Calculated properties

We ran WC on monoclinic Ti3Nb2AlRu6 in C2/m and found that its electronic density of states near the Fermi level (within about 0.4 eV) is 0.503 states/eV per atom.